According to r2SCAN+rVV10, Co<sub>2</sub>Al<sub>9</sub>(001)/Ba<sub>2</sub>ZnN<sub>2</sub>(110) (remark: this method failed a lab check: work of separation) has a work of separation per unit area of 1.61 J/m^2.
At the r2SCAN with HSE06 band edges level, Zn on Si(110) shows a Φ<sub>Bn</sub> of 0.609 eV and a Φ<sub>Bp</sub> of 0.510 eV. In the lab, Zn on Si shows a Schottky barrier for electrons of 0.75 eV (300 K, n-type) and a Schottky barrier for holes of 0.5 eV (p-type).
At the r2SCAN+rVV10 with HSE06 band edges level, a vertical CH/mercuric iodide heterostructure of monolayers shows a CBO (CH − HgI<sub>2</sub>) of 2.85 eV.
At the r2SCAN+rVV10 level, Ti<sub>2</sub>InN(0001)/tungsten disulfide (0001) (remark: this method failed a lab check: work of separation) shows a work of separation per unit area of 2.46 J/m^2.
According to r2SCAN+rVV10, titanium disilicide (010) (Cmcm)/NiMnSb(111) has a work of separation per unit area of 3.33 J/m^2, a shortest film–substrate distance of 2.32 Å and a contact potential difference Φ(TiSi<sub>2</sub>) − Φ(NiMnSb) of -0.148 eV.
According to r2SCAN+rVV10, a vertical tin monosulfide/PtTeSe heterostructure of monolayers has a binding energy E<sub>b</sub> of 22.0 meV/Å^2, a d<sub>int</sub> of 3.14 Å and an interface dipole barrier of -0.482 eV.
At the r2SCAN+rVV10 level, niobium(110)/barium zinc oxysulfide (110), lattice match 3 (remark: this method failed a lab check: work of separation) shows a work of separation per unit area of 2.90 J/m^2.
According to r2SCAN+rVV10, TlAgTe(001)/magnesium sulfide (100) has a work of separation per unit area of 0.353 J/m^2, a shortest film–substrate distance of 2.72 Å and a potential step due to the interface dipole of 0.230 eV.
At the r2SCAN+rVV10 with HSE06 band edges level, R3m InSe(0001) on Fm-3m Cs2TeCl6(110) shows a VBO (InSe − Cs<sub>2</sub>TeCl<sub>6</sub>) of 1.28 eV and a CBO (InSe − Cs<sub>2</sub>TeCl<sub>6</sub>) of -0.784 eV.
At the a dielectric-dependent hybrid with spin–orbit coupling level, the β-Al<sub>0.25</sub>In<sub>0.25</sub>Ga<sub>1.5</sub>O<sub>3</sub>–β-Al<sub>0.75</sub>In<sub>0.5</sub>Ga<sub>0.75</sub>O<sub>3</sub> heterointerface, pseudomorphic on β-Ga<sub>2</sub>O<sub>3</sub>(010) (remark: this method failed a lab check: barrier for holes) shows a VBO (β-Al<sub>0.25</sub>In<sub>0.25</sub>Ga<sub>1.5</sub>O<sub>3</sub> − β-Al<sub>0.75</sub>In<sub>0.5</sub>Ga<sub>0.75</sub>O<sub>3</sub>) of -0.0214 eV.
At the r2SCAN+rVV10 level, osmium(0001)/copper(111) shows a work of separation per unit area of 4.36 J/m^2, a shortest film–substrate distance of 2.46 Å and a contact potential difference Φ(Os) − Φ(Cu) of 0.384 eV.
According to r2SCAN+rVV10, wurtzite-derived Zn<sub>2</sub>PN<sub>3</sub> has a G-modulus of 104 GPa and an E of 266 GPa.
According to r2SCAN+rVV10, silver aluminum sulfide (110)/aluminum niobate (110) has a work of separation per unit area of 0.947 J/m^2, a shortest film–substrate distance of 1.82 Å and a potential step due to the interface dipole of 0.897 eV.
At the r2SCAN+rVV10 level, Fm-3m PbSe(100) on I4/mmm Ca4P2O(001) shows a work of separation per unit area of 1.17 J/m^2, a shortest film–substrate distance of 2.77 Å and a potential step due to the interface dipole of 1.42 eV.
According to r2SCAN+rVV10, rhombohedral ZnAlAsSe (R3m) has a r2SCAN+rVV10 work of adhesion W<sub>ad</sub> with Ag(001) of 0.96 J/m^2, an excess energy per unit area of the interface with silver (001) at the r²SCAN+rVV10 level of 1.08 J/m^2 and an adhesion-to-cohesion ratio for contact with silver (001) at the r²SCAN-rVV10 level of 0.38.
At the r2SCAN+rVV10 level, a vertical SrFI/hafnium disulfide heterostructure of monolayers shows a binding energy E<sub>b</sub> of 10.7 meV/Å^2, a d<sub>int</sub> of 3.57 Å and an interface dipole barrier of -0.0795 eV.
At the r2SCAN+rVV10 level, rock salt-structured strontium oxide (001) with a nickel(001) overlayer (remark: this method failed a lab check: a work of adhesion's change between two substrates) shows an interface separation energy of 1.28 J/m^2, an adhesion energy W<sub>ad</sub> (capped at twice the metal's surface energy) of 1.28 J/m^2 and an equilibrium wetting angle θ<sub>eq</sub> of 124 degrees.
According to r2SCAN+rVV10, platinum(100)/BiGaO<sub>3</sub>(100), lattice match 3 has a shortest film–substrate distance of 2.03 Å and a potential step due to the interface dipole of 1.67 eV.
According to r2SCAN+rVV10, Im-3m Li(100) on Fm-3m Pd(111), fit 4 has a work of separation per unit area of 2.99 J/m^2, a shortest film–substrate distance of 2.40 Å and a contact potential difference Φ(Li) − Φ(Pd) of -2.25 eV.
According to r2SCAN+rVV10 with HSE06 band edges, Fm-3m GeTe(100) on P-42m AgIn5Se8(001) has a VBO (GeTe − AgIn<sub>5</sub>Se<sub>8</sub>) of 1.38 eV and a CBO (GeTe − AgIn<sub>5</sub>Se<sub>8</sub>) of 0.481 eV.
According to DFT-r2SCAN, L12 DyAl<sub>3</sub> has a G-modulus of 72 GPa and an E of 168 GPa.
At the r2SCAN+rVV10 level, tungsten diselenide (0001)/tin dioxide (101) shows a work of separation per unit area of 0.472 J/m^2, a shortest film–substrate distance of 2.95 Å and a potential step due to the interface dipole of -0.742 eV.
At the r2SCAN+rVV10 level, R-3c Fe2O3(01-12) on Fd-3m Si(110) shows a work of separation per unit area of 2.00 J/m^2, a shortest film–substrate distance of 1.65 Å and a potential step due to the interface dipole of -0.539 eV.
According to r2SCAN+rVV10 with HSE06 band edges, calcium fluoride (111) on top of Ba<sub>3</sub>As<sub>2</sub>O<sub>8</sub>(0001) has a VBO (CaF<sub>2</sub> − Ba<sub>3</sub>As<sub>2</sub>O<sub>8</sub>) of -3.76 eV and a CBO (CaF<sub>2</sub> − Ba<sub>3</sub>As<sub>2</sub>O<sub>8</sub>) of -0.538 eV.